At the r2SCAN-L level, NiAs-type platinum monobismuthide shows an E_form of -0.3 eV atom⁻¹.
At the r2SCAN level, MgAuGa(100) in Pnma, #62 shows an E_vac − EF of 3.6 eV.